Simulation summary

(101)-oriented Ti$_5$Co$_4$Al surface [P4/mmm], 5.7 Å slab by DFT-r2SCAN (remark: doubtful) => surface formation energy 2.5 J m⁻²
(101)-oriented RhSn$_2$ surface [I4/mcm], 4.2 Å slab by rev-vdW-DF2 (remark: doubtful: it includes the strain energy of another functional's geometry) => surface formation energy 1.0 J m⁻²
(110)-oriented MgSc$_3$In$_2$ surface [P4/mmm], 10.0 Å slab by SCAN+rVV10 (remark: doubtful: it includes the strain energy of another functional's geometry) => surface formation energy 1.3 J m⁻²
(11$\bar{2}$0)-oriented Y$_2$InP surface [R$\bar{3}$m], 5.8 Å slab by SevenNet-0 (machine-learned potential) => surface formation energy 1.0 J m⁻²
(100)-oriented SrRhGa surface [P4/nmm], 4.4 Å slab by r2SCAN+SOC (remark: doubtful: it includes the strain energy of another functional's geometry) => surface formation energy 1.0 J m⁻²
(100)-oriented HfPt$_2$Si$_2$ surface [I4/mmm], 5.9 Å slab by DFT-r2SCAN => surface formation energy 1.5 J m⁻²
(11$\bar{2}$0)-oriented Ti$_4$GaC$_2$S surface [P$\bar{6}$m2], 7.8 Å slab by PET-OMAD-S (machine-learned potential) => surface formation energy 2.5 J m⁻²
(100)-oriented Ti$_3$MoN$_2$ surface [C2/m], 8.5 Å slab by rev-vdW-DF2 (remark: doubtful: it includes the strain energy of another functional's geometry) => surface formation energy 1.9 J m⁻²
(010)-oriented LuH$_2$O$_2$Cl surface [P2$_1$/m], 3.5 Å slab by DFT-HSE06 => surface formation energy 0.3 J m⁻²
(001)-oriented YMoN$_3$ surface [C2/c], 8.6 Å slab by N12 (remark: doubtful: it includes the strain energy of another functional's geometry) => surface formation energy 1.5 J m⁻²
(110)-oriented FeGaAl surface [I4mm], 10.7 Å slab by DFT-PBEsol (remark: doubtful) => surface formation energy 1.7 J m⁻²
(010)-oriented CsBF$_4$ surface [Pnma], 8.7 Å slab by DFT-PBEsol => surface formation energy 0.1 J m⁻²
(001)-oriented LaAu surface [Pnma], 5.9 Å slab by DFT-PBEsol => surface formation energy 1.1 J m⁻²
MgPbSe2 [C2/m], (100) surface, 10.1 Å film by DFT-HSE06 => surface formation energy 0.6 J m⁻²
(10$\bar{1}$0)-oriented Ba$_2$Pt$_3$Zn$_6$ surface [P$\bar{6}$2m], 13.5 Å slab by DFT-PBEsol => surface formation energy 0.8 J m⁻²
(100)-oriented Sc$_2$MnRh$_3$ surface [Cmmm], 4.4 Å slab by MACE-MPA-0 (machine-learned potential) => surface formation energy 1.6 J m⁻²
VTa2NbC4 [R3m], (11-20) surface, 6.2 Å film by PET-MAD-S 1.6 (machine-learned potential) => surface formation energy 3.4 J m⁻²
(101)-oriented HgGa$_2$Po$_4$ surface [I$\bar{4}$2m], 5.5 Å slab by r2SCAN+SOC (remark: doubtful: it includes the strain energy of another functional's geometry) => surface formation energy 0.3 J m⁻²
(11$\bar{2}$0)-oriented Sn$_2$AsTe surface [R3m], 8.2 Å slab by DFT-PBEsol => surface formation energy 0.4 J m⁻²
(101)-oriented La$_2$Cu$_2$Ga surface [P4/mbm], 5.2 Å slab by DFT-r2SCAN => surface formation energy 1.0 J m⁻²
(110)-oriented AgInSn$_3$ surface [C2/m], 12.7 Å slab by DFT (LDA) (remark: doubtful: it includes the strain energy of another functional's geometry) => surface formation energy 0.6 J m⁻²
Hf2PtNiSi2 [R3m], (11-20) surface, 4.2 Å film by DFT-PBEsol => surface formation energy 2.2 J m⁻²
(10$\bar{1}$0)-oriented Ti$_4$Ru surface [R$\bar{3}$m], 8.9 Å slab by HSE03 (remark: doubtful: it includes the strain energy of another functional's geometry) => surface formation energy 2.5 J m⁻²
Mg3IrCu2 [P-3m1], (10-10) surface, 7.6 Å film by DFT-PBEsol => surface formation energy 1.4 J m⁻²